DFT results

| crystal | space group | theory | result | expt. |
|---|---|---|---|---|
| NiK2As2 | Cmcm | r2SCAN | density 3.40 g/cm³; energy above competing phases 16 meV/atom; cohesive energy 2.94 eV/atom | - |
| Ba-122 | I4/mmm | r2SCAN | density 6.15 g/cm³; energy above competing phases -90 meV/atom; cohesive energy 4.11 eV/atom; states at Fermi level 0.09 per eV per atom | - |
| BGGS | P1 | r2SCAN | density 3.80 g/cm³; energy above competing phases -9 meV/atom; cohesive energy 4.04 eV/atom | BaGa2GeS6 (trigonal, R3): density = 3.89 g/cm³ (calculated from lattice parameters, X-ray) |
| MnS | I4/mmm | r2SCAN | density 2.63 g/cm³; cohesive energy 4.09 eV/atom | MnS (Fm-3m): cohesive energy = 773.7 kJ/mol, or 4.009 eV per atom (298.15 K, atomisation enthalpy at 298 K); MnS (rock salt, Fm-3m): density = 4.0546 g/cm³ (298 K, X-ray density) |
| Cr2LaSi2 | I4/mmm | PBE | density 5.53 g/cm³; energy above competing phases 101 meV/atom; cohesive energy 4.73 eV/atom; states at Fermi level 0.42 per eV per atom | - |
| potassium metagallate | I-42d | r2SCAN | density 3.89 g/cm³; energy above competing phases -139 meV/atom; cohesive energy 4.39 eV/atom | KGaO2 (Pbca): density = 3.78 g/cm³ |
| Sr2CuO4 | I4/mmm | r2SCAN | density 5.53 g/cm³; energy above competing phases 33 meV/atom; cohesive energy 4.69 eV/atom; states at Fermi level 0.20 per eV per atom | - |
| α-ZrNI | Pmmn | r2SCAN+D3 | density 5.29 g/cm³; energy above competing phases -126 meV/atom | density = 5.31 g/cm³ (FeOCl type, X-ray density, X-ray powder diffraction) |
| AgLiTe2F10 | P-1 | r2SCAN+D4 | density 4.70 g/cm³ | - |
| aluminum nitride | Fm-3m | r2SCAN | density 4.14 g/cm³; energy above competing phases 168 meV/atom; cohesive energy 5.65 eV/atom | AlN (P63mc): cohesive energy = 266.96 kcal/mol (enthalpy of atomisation at 298.15 K); AlN (wurtzite, P63mc): density = 3.3 g/cm³ (298 K) |
| MnLi2GeO4 | Pmn21 | r2SCAN+U | density 3.83 g/cm³; energy above competing phases -29 meV/atom | - |
| ReAg2O4 | I-42m | r2SCAN | density 3.73 g/cm³; energy above competing phases 120 meV/atom; cohesive energy 4.61 eV/atom | - |
| Sn2CuCoSc2 | P3m1 | r2SCAN | density 6.60 g/cm³; energy above competing phases 37 meV/atom; cohesive energy 4.37 eV/atom; states at Fermi level 0.46 per eV per atom | - |
| Np2Tl2O7 | C2/m | r2SCAN | density 8.48 g/cm³; cohesive energy 5.43 eV/atom | - |
| Fe4ThAs2 | P42/mnm | r2SCAN | density 9.08 g/cm³; energy above competing phases 145 meV/atom; cohesive energy 4.74 eV/atom; states at Fermi level 0.51 per eV per atom | - |
| LaZnNTe | P4/nmm | r2SCAN | density 5.91 g/cm³; energy above competing phases 269 meV/atom; cohesive energy 4.00 eV/atom; states at Fermi level 0.31 per eV per atom | - |
| ScAgP2Se6 | P-31c | r2SCAN+rVV10 | density 4.71 g/cm³; energy above competing phases -55 meV/atom; cohesive energy 3.70 eV/atom | - |
| cesium tetrafluoroaurate | P4/mbm | r2SCAN | density 5.22 g/cm³; energy above competing phases 13 meV/atom; cohesive energy 3.22 eV/atom | - |
| Rb5Pd2Cl9 | P2/m | r2SCAN+rVV10 | density 3.15 g/cm³; energy above competing phases 64 meV/atom; cohesive energy 3.23 eV/atom | - |
| Sr2CoMnO5 | Pmc21 | r2SCAN | density 5.18 g/cm³; energy above competing phases 42 meV/atom; cohesive energy 5.24 eV/atom | - |
| hexagonal silver(I) oxide | P-3m1 | PBE | density 8.73 g/cm³; energy above competing phases 126 meV/atom; cohesive energy 2.69 eV/atom; states at Fermi level 0.70 per eV per atom | Ag2O (Pn-3m): density = 7.1 g/cm³ (293 to 298 K), cohesive energy = 849.32 kJ/mol (enthalpy of atomisation at 298 K) |
| BeZnS2 | R3m | r2SCAN+rVV10 | density 3.41 g/cm³; energy above competing phases 49 meV/atom; cohesive energy 3.98 eV/atom | - |
| BeLiAs | R3m | r2SCAN | density 3.75 g/cm³; cohesive energy 3.28 eV/atom | BeLiAs (ZrSiS type, P4/nmm): density = 3.41 g/cm³ (single crystal) |
| Al2Mg3Bi2Te3 | Imm2 | r2SCAN | density 4.65 g/cm³; energy above competing phases 38 meV/atom; cohesive energy 2.97 eV/atom | - |